First-principles data

r2SCAN on HSE06 geometries gives the Rh<sub>Hf</sub> defect in ZrHfO<sub>4</sub> (space group Pc) (polar orthorhombic phase, Hf and Zr in alternate (001) planes, charge 0, spin 1/2, about C1 symmetry, nucleus: O with 1 Hf at 2.02 Å and 2 Zr at 2.02 to 2.13 Å, 2.81 Å from the atom with the most spin) (remark: in a test radical the isotropic part was over 25% off the all-electron value) an isotropic ¹⁷O hyperfine coupling a of -7.57 MHz and an axial ¹⁷O hyperfine coupling b (A∥ = a + 2b) of -2.82 MHz.